Simulation summary

| Formula | Symmetry | System | Theory | Remark | Defect formation enthalpy ΔHf [eV] |
|---|---|---|---|---|---|
| CN3Nb2Ti2 | P4/mmm, No. 123 | neutral niobium antisite on the titanium site (NbTi) (next to 6 N), pure-element reservoirs, 32-atom supercell | LDA | doubtful: it includes the strain energy of another functional's geometry | 1.29 |
| YMnGeO5 | P-1 | neutral Mn-on-Ge antisite, 32-atom cell, from the pure elements | r²SCAN | - | 0.61 |